Computed values

formula, system, functional, remark, isotropic hf interaction constant a of ⁶⁹Ga [MHz], "b(⁶⁹Ga) (axial hf term, A∥ = a + 2b) [MHz]"
wurtzite gallium(III) nitride, "Ti_i center, charge +3, spin 1/2, about Cs symmetry, nucleus: Ga with 4 N at 1.93 to 2.10 Å, 6.31 Å from the atom with the most spin", HSE06, "rough, as it's sensitive to the k-mesh; the isotropic part lacks core polarization", 4.63, 0.46